Calculated properties

vdW-DF-C09 gives a neutral Zn-on-Sb antisite in CsTlZn2Sb2 (space group P-3m1) (24-atom cell) (remark: doubtful) a net spin moment of the cell of 0.000 μB and a largest spin moment on one atom of 0.000 μB.
r2SCAN predicts that Zn substituting for Cu in Cu2SiS3 (space group Cmc21) (1 in 12) has a net spin moment of the cell of 1 μB and a largest spin moment on one atom of 0.199 μB.
PBEsol+SOC gives neutral H in an interstitial position in ZrVSi2O7 (space group C2, monoclinic) (33 atoms per supercell) a net spin moment of the cell of 7.999 μB, a largest spin moment on one atom of 2.371 μB and a largest orbital moment on one atom, in size of 0.064 μB.
r2SCAN predicts that a neutral La vacancy in LaCuO3 (space group P21/c) (40-atom cell) has a net spin moment of the cell of 3 μB and a largest spin moment on one atom of 0.559 μB.
HSE06 gives Al incorporated on the Re sublattice in K4Re2OCl10 (space group Fmmm, orthorhombic) (substitution level 1/4) (remark: not the ground state) a net spin moment of the cell of 2 μB and a largest spin moment on one atom of 2.131 μB.
LDA predicts that Sb incorporated on the Ge sublattice in orthorhombic CuGeO3 (25% Sb-doped) (remark: not the ground state; doubtful) has a net spin moment of the cell of 0.001 μB and a largest spin moment on one atom of 0.000 μB.
vdW-DF2 predicts that As incorporated on the S sublattice (site 4 of 4) in RbSbS2 (space group P-1, triclinic) (substitution level 1/16) has a net spin moment of the cell of 1.003 μB.
r2SCAN predicts that Rh incorporated on the Ti sublattice (site 2 of 2) in D024 TiPt3 (space group P6_3/mmc, hexagonal) (substitution level 1/12) (remark: doubtful: two programs disagree under PBEsol) has a net spin moment of the cell of 2.776 μB and a largest spin moment on one atom of 1.239 μB.
PBEsol+D3 predicts that Sb incorporated on the Se sublattice in ordered Cd0.125Zn0.875S0.875Se0.125 (space group P3m1, trigonal) (substitution level 1/4) (remark: doubtful: the moment doesn't fit the electron count, so bands are partly filled on this k-mesh) has a net spin moment of the cell of 0.555 μB and a largest spin moment on one atom of 0.243 μB.
PBEsol+SOC predicts that Si incorporated on the P sublattice in FePS (space group P2_1/c, monoclinic) (25% Si-doped) (remark: doubtful: the moment doesn't fit the electron count, so bands are partly filled on this k-mesh) has a net spin moment of the cell of 0.657 μB, a largest spin moment on one atom of 0.369 μB and a largest orbital moment on one atom, in size of 0.013 μB.
TM gives Cd incorporated on the Fe sublattice in CaFeSbO5 (space group C2/c, monoclinic) (substitution level 1/4) a net spin moment of the cell of 2 μB and a largest spin moment on one atom of 0.869 μB.
PBEsol gives a neutral Zn interstitial in SrZnSbF (space group P4/nmm) (32-atom cell) (remark: doubtful) a net spin moment of the cell of 0.221 μB and a largest spin moment on one atom of 0.048 μB.
PBEsol gives a neutral F vacancy in BaSnF6 (space group Fm-3m) (32-atom cell) a net spin moment of the cell of 1 μB and a largest spin moment on one atom of 0.110 μB.
r2SCAN gives a neutral Y vacancy defect in Sr2YAgSe4 (space group P2/m, monoclinic) (32 atoms per supercell) (remark: doubtful: the moment doesn't fit the electron count, so bands are partly filled on this k-mesh) a net spin moment of the cell of 2.136 μB and a largest spin moment on one atom of 0.201 μB.
PBEsol gives Co incorporated on the Sn sublattice in K2NiF4-type Ba2SnO4 (substitution level 1/5) a net spin moment of the cell of 1 μB and a largest spin moment on one atom of 0.757 μB.
HSE06 gives Bi incorporated on the Mo sublattice (site 2 of 3) in Mo3S5Se (space group P3m1, trigonal) (substitution level 1/12) a net spin moment of the cell of 1 μB and a largest spin moment on one atom of 0.259 μB.
r2SCAN+rVV10 predicts that V substituting for Mo in CaMoO4 (space group I41/amd) (1 in 6) has a net spin moment of the cell of 1 μB and a largest spin moment on one atom of 0.237 μB.
r2SCAN+D3(BJ)-ATM gives a neutral H interstitial in Ba2Ag2SeTeF2 (space group P4mm) (32-atom cell) a net spin moment of the cell of 1 μB and a largest spin moment on one atom of 0.352 μB.
r2SCAN gives Bi substituting for Te (site 2 of 2) in CaIn2Te4 (space group Cccm) (1 in 16) a net spin moment of the cell of 1 μB and a largest spin moment on one atom of 0.353 μB.
r2SCAN+D3(BJ) predicts that a neutral S vacancy defect (site 6 of 8) in ordered Hf0.25Zr0.5Ti0.25S2 (space group Cm, monoclinic) (24 atoms per supercell) (remark: doubtful: the moment doesn't fit the electron count, so bands are partly filled on this k-mesh) has a net spin moment of the cell of 1.384 μB and a largest spin moment on one atom of 0.234 μB.
SOGGA gives Re incorporated on the Co sublattice in TaCo2 (space group Fd-3m, cubic) (substitution level 1/16) (remark: doubtful) a net spin moment of the cell of 3.767 μB.
r2SCAN predicts that H incorporated on the O sublattice in wakefieldite (YVO4) (substitution level 1/24) has a net spin moment of the cell of 1.002 μB and a largest spin moment on one atom of 0.851 μB.
r2SCAN+rVV10 predicts that Te incorporated on the Nb sublattice in pyrochlore Ca2Nb2O7 (substitution level 1/8) has a net spin moment of the cell of 1 μB and a largest spin moment on one atom of 0.158 μB.
LDA gives Fe substituting for Al (site 2 of 2) in In3AlAs4 (space group Cm) (1 in 6) (remark: doubtful: the moment doesn't fit the electron count, so bands are partly filled on this k-mesh) a net spin moment of the cell of 4.571 μB and a largest spin moment on one atom of 3.194 μB.